| formula | case | method | remark | result |
|---|---|---|---|---|
| Mo/N-terminated β-Mo2N(001) with adsorbed MoO2(HCl)(NH2)Cl | - | rev-vdW-DF2 | some starts fell apart, so it may be short-lived | minimum Mo(ads)-Mo(surf) bond distance 2.68 angstrom; shortest Cl–Mo bond length between adsorbate and surface 2.47 angstrom; shortest N–Mo bond length between adsorbate and surface 2.14 angstrom; shortest O–Mo bond length between adsorbate and surface 1.97 angstrom; longest Mo-Cl bond length in the adsorbate 2.91 angstrom; Cl–H bond length in the adsorbate 1.32 angstrom |
| fcc silver (332) grain boundary (Σ11, symmetric tilt about [1-10]) | - | r²SCAN | this method missed its lab check | specific grain boundary energy 0.438 J m⁻²; excess volume per unit area 0.27 angstrom |
| hydroxylated monoclinic HfO2(-111) surface (2.3 terminal OH/nm², 2.3 bridging OH/nm²) | surface Hf atom (bonded to 6 O, and to F of the adsorbate; 1.6 Å below the adsorbate-free surface's top heavy atom; one of 2 alike) beside intact adsorbed BF3, adsorbed at an areal density of 0.76/nm² | HSE06 ΔSCF on r²SCAN+rVV10 geometries | its lab check passed, but had no case like this; its calibration, in a metal, may not carry over; less sure for a transition metal in a compound | E_B(Hf 4f7/2) (adsorbate-free surface E_vac = 0, calibrated to one experimental line) 21.77 eV |
| perovskite-phase SrTiO3 with 1 aluminum substituted for titanium and 1 hydrogen interstitial for every 4 formula units | stress-free P1 cell, most stable ordering found, pseudocubic frame with a ≤ b ≤ c | PBEsol on r²SCAN+rVV10 geometries | not checked against measurements | average Born effective charge of Sr along the a axis 2.55 e; average Born effective charge of Sr along the b axis 2.54 e; average Born effective charge of Sr along the c axis 2.62 e; average Born effective charge of Ti along the a axis 6.18 e; average Born effective charge of Ti along the b axis 6.53 e; average Born effective charge of Ti along the c axis 5.93 e |